{"formula": "Sr2HfGeO6", "sg": "Fm-3m, #225", "xc": "PBEsol", "lowest zone-centre optic mode frequency (negative when imaginary) [1/cm]": -96.05, "relative permittivity εr (electronic contribution, averaged over directions)": 4.329}